DFT results

r²SCAN predicts that the CuHfZr2 (110) surface [P4/mmm] (6.7-Å-thick slab) has an electronic DOS in a window of about ±0.2 eV centered on the Fermi energy of 1.385 states/eV per atom.

WC predicts that GdSn2 [Cmcm] has an electronic DOS in a window of about ±0.2 eV centered on the Fermi energy of 0.536 states/eV per atom, a spin polarization ratio near the Fermi energy of -17.46 % and a maximum site-projected spin moment of 6.996 Bohr magnetons.

HSEsol gives the Al3PdSr (100) surface [I4mm] (8.7-Å-thick slab) (remark: doubtful) an electronic DOS in a window of about ±0.2 eV centered on the Fermi energy of 0.400 states/eV per atom.

HSE06 predicts that the (110) surface of Mg2TiAu3 [P4/mmm] (8.9 Å film) has an electronic DOS in a window of about ±0.2 eV centered on the Fermi energy of 0.400 states/eV per atom and a maximum site-projected spin moment of 1.317 Bohr magnetons.

r²SCAN predicts that the AlMnPt2 (110) surface [P4/mmm] (16.1-Å-thick slab) (remark: not the ground state) has an electronic DOS in a window of about ±0.2 eV centered on the Fermi energy of 0.322 states/eV per atom, a spin polarization ratio near the Fermi energy of -7.30 % and a maximum site-projected spin moment of 4.488 Bohr magnetons.

PBEsol gives a (100) film of Ir3Ni (about 8 Å thick, with Ru for the outermost Ir) an electronic DOS in a window of about ±0.2 eV centered on the Fermi energy of 1.702 states/eV per atom.

HSE06 predicts that the (100) surface of CuGaAl [P4/nmm] (22.4 Å film) has an electronic DOS in a window of about ±0.2 eV centered on the Fermi energy of 0.289 states/eV per atom.

HSE12s gives the AlAuNb (11-20) surface [P-6m2] (10.9-Å-thick slab) an electronic DOS in a window of about ±0.2 eV centered on the Fermi energy of 0.389 states/eV per atom.